DFT results

CoPd2NiGe8 (space group C2, #5) was studied in PET-OMat-S (machine-learned potential), where its transverse speed of sound in a polycrystal equals 2.091 km/s and its elastic Debye temperature equals 275.5 K. Within r2SCAN, Pb substituting for Sn in A15 Mo3Sn (space group Pm-3n) (1 in 8) is found to have a substitution energy of 1.44 eV.